bare (111) face of copper, reaction [C6H6N]* + Hf(MeCp)2Me(OMe) → Me* + [C6H6N]Hf(MeCp)2(OMe) (Hf(MeCp)2Me(OMe) = methoxo(methyl)bis(methylcyclopentadienyl)hafnium) at a full inhibitor layer of aniline (bound by aniline → C6H6N* + ½ H2; 5.4 per nm²), less one molecule per cell,, simulation cell cross-section 1.48 nm² by optB88-vdW//r2SCAN+rVV10 (remark: not checked against measurements; a surface atom is drawn up, over an unknown barrier; from a constrained structure, not a true saddle; the top may be a constrained point on the way into the layer) → transition-state level, with the zero of energy at the separated reactants 1.23 eV
bare (0001) face of ruthenium, reaction Ta(NtBu)(NMe2)3 → Ta(NtBu)(NMe2)2* + NMe2* (Ta(NtBu)(NMe2)3 = (tert-butylimido)tris(dimethylamido)tantalum) at a full inhibitor layer of butanethiol (bound by BuSH → C4H9S* + ½ H2; 5.7 per nm²), less one molecule per cell,, simulation cell cross-section 1.57 nm² by rev-vdW-DF2//r2SCAN+rVV10 (remark: not checked against measurements; a structure isn't fully relaxed; from a constrained structure, not a true saddle) → transition-state level, with the zero of energy at the separated reactants 5.09 eV, activation energy from the adsorbed state 5.75 eV, shift of the transition-state energy by the inhibitor, inhibited less uninhibited surface, each at its best site 8.00 eV
bare (110) face of tungsten, reaction ZrCp(NMe2)3 → C11H22N3Zr* + H* (by C-H scission; ZrCp(NMe2)3 = (cyclopentadienyl)tris(dimethylamido)zirconium) at a full inhibitor layer of (dimethylamino)trimethylsilane (bound by SiMe3(NMe2) → SiC5H14N* + ½ H2; 2.0 per nm²), simulation cell cross-section 1.48 nm² by r2SCAN+rVV10 (remark: not checked against measurements) → transition-state level, with the zero of energy at the separated reactants 0.72 eV, activation energy from the adsorbed state 1.49 eV, shift of the transition-state energy by the inhibitor, inhibited less uninhibited surface, each at its best site 4.24 eV
a-HfO2 with an OH site density of 6.7 sites/nm², reaction O-[C3H9Si]* + GaCl3 → O-GaCl2* + [C3H9Si]Cl at a full inhibitor layer of (dimethylamino)trimethylsilane (bound by SiMe3(NMe2) + H* → SiC3H9* + C2H7N; 2.5 per nm²), simulation cell cross-section 1.19 nm² by r2SCAN+rVV10 (remark: not checked against measurements; one patch of a glass that a learned potential made) → transition-state level, with the zero of energy at the separated reactants -0.01 eV, activation energy from the adsorbed state 1.92 eV, ΔE_rxn (separated reactants → adsorbed products) -1.48 eV, overall energy change of reaction from isolated reactants to isolated products -1.11 eV
a-SiO2 with an OH site density of 4.1 sites/nm², reaction O-[C3H9Si]* + Y(MeCp)3 → O-Y(MeCp)2* + [C3H9Si]MeCp (Y(MeCp)3 = tris(methylcyclopentadienyl)yttrium) at a full inhibitor layer of (dimethylamino)trimethylsilane (bound by SiMe3(NMe2) + H* → SiC3H9* + C2H7N; 2.8 per nm²), less one molecule per cell,, simulation cell cross-section 1.45 nm² by r2SCAN+rVV10 (remark: not checked against measurements; a higher saddle may lie on the way; from a constrained structure, not a true saddle; one patch of a glass that a learned potential made; the slab has a lower form) → transition-state level, with the zero of energy at the separated reactants 2.51 eV, activation energy from the adsorbed state 3.44 eV
clean (100) surface of TiN, reaction Si2Cl6 → Si(SiCl3)Cl2* + Cl* at a full inhibitor layer of aniline (bound by aniline → C6H6N* + ½ H2; 4.5 per nm²), simulation cell cross-section 1.78 nm² by r2SCAN+rVV10 (remark: not checked against measurements; the top may be a constrained point on the way into the layer) → transition-state level, with the zero of energy at the separated reactants 1.62 eV, shift of the transition-state energy by the inhibitor, inhibited less uninhibited surface, each at its best site 4.56 eV